[r2SCAN+rVV10//rev-vdW-DF2] CH2CHCCH adsorbed on Ir(100) (remark: the same calculation in rev-vdW-DF2 missed its lab check on binding energies): G_ads (harmonic), 10 Pa, 200 °C = -3.52 eV, G_ads (harmonic), 10 Pa, 300 °C = -3.20 eV, G_ads (harmonic), 10 Pa, 400 °C = -2.89 eV
[rev-vdW-DF2] AlH2(iPr-amd) adsorbed on Al/Cu-terminated θ-CuAl2(101), iPr-amd: N,N'-diisopropylacetamidinate (remark: this method missed its lab check on binding energies): G_ads (harmonic), 10 Pa, 200 °C = 0.11 eV, G_ads (harmonic), 10 Pa, 300 °C = 0.42 eV, G_ads (harmonic), 10 Pa, 400 °C = 0.72 eV
[rev-vdW-DF2] Al(CH3)Cl2 adsorbed on Al/Cu-terminated η2-CuAl(001) (axes b < c < a) (remark: this method missed its lab check on binding energies): G_ads (harmonic), 10 Pa, 200 °C = -0.72 eV, G_ads (harmonic), 10 Pa, 300 °C = -0.46 eV, G_ads (harmonic), 10 Pa, 400 °C = -0.20 eV
[RPBE//rev-vdW-DF2] AlH2(Me-amd) adsorbed on Al-terminated NiAl(100), Me-amd: N,N'-dimethylacetamidinate (remark: the same calculation in rev-vdW-DF2 missed its lab check on binding energies): G_ads (harmonic), 10 Pa, 200 °C = -0.32 eV, G_ads (harmonic), 10 Pa, 300 °C = 0.03 eV, G_ads (harmonic), 10 Pa, 400 °C = 0.37 eV
[rev-vdW-DF2] CH3Br adsorbed on Mo/Si-terminated tetragonal MoSi2(110) (remark: this method missed its lab check on binding energies): G_ads (harmonic), 10 Pa, 200 °C = 0.28 eV, G_ads (harmonic), 10 Pa, 300 °C = 0.50 eV, G_ads (harmonic), 10 Pa, 400 °C = 0.72 eV
[r2SCAN+rVV10//rev-vdW-DF2] Al(C2H5)2(CH3O) on the Al-terminated (110) surface of D0₂₃ ZrAl3 (remark: the same calculation in rev-vdW-DF2 missed its lab check on binding energies; some starts fell apart, so it may be short-lived): G_ads (harmonic), 10 Pa, 200 °C = -0.80 eV, G_ads (harmonic), 10 Pa, 300 °C = -0.50 eV, G_ads (harmonic), 10 Pa, 400 °C = -0.21 eV